Measurements on bulk CuI (F-43m) find a band gap of 3.0 eV. The (10-10) surface of wurtzite CuI in P63mc (14.5 Å film) was studied in HSE, where its theoretical band gap equals 2.9 eV.
Within HSE, a sheet of OSb₂Te₂ in C2/m, No. 12 (1 layer thick) is found to have a theoretical band gap of 1.4 eV.